Compound & Space group & Functional & Result \\
\hline
Mg$_{4}$ZnSb & R$\bar{3}$m & PET-OMAD-S (machine-learned potential) & elastic tensor component C$_{44}$ 28.87 GPa; ν$_{VRH}$ 0.251; speed of sound (longitudinal, polycrystalline) 4.682 km/s; polycrystalline transverse sound velocity 2.699 km/s; θ$_{D}$ from the mean sound velocity 310.4 K \\
SnSi2O6 & C2 & PBE & lattice constant a 9.356 Å; unit-cell parameter b 4.960 Å; c 5.762 Å; mass per unit volume 3.365 g/cm³; average nearest-neighbour interatomic distance 1.676 Å; β (conventional cell) 90.65 deg \\